Simulation summary

ZnRhZr2 in No. 225
functional: optPBE-vdW
electronic density of states near the Fermi level (within about 0.2 eV): 1.014 states/eV per atom
mean carrier speed at the Fermi energy: 3.235 10⁵ m/s

IrCo3Nb4 in No. 139
functional: HSE06
bulk modulus B0: 239 GPa

CdZn2Mg2O5 in No. 8
functional: HSE06
formation energy: -1.88 eV atom⁻¹

calcium thioaluminate in No. 97
functional: PBEsol+SOC
remark: doubtful
harmonic mean of the directional hole effective masses: 1.086 mₑ

Al3InP4 in No. 8
functional: r²SCAN
theoretical band gap: 1.80 eV

Sc3S4 in No. 139, -1.6% equibiaxial strain in (100)
functional: r²SCAN
volume: 19.2 A^3/atom

AgAuN4Te2 in P-1, +1.5% uniaxial strain along [010]
functional: r2SCAN+D3(BJ)
remark: doubtful: the cell isn't fully relaxed
volume: 26.3 A^3/atom

CoCsS2 in No. 71
functional: TM
theoretical band gap: 0.00 eV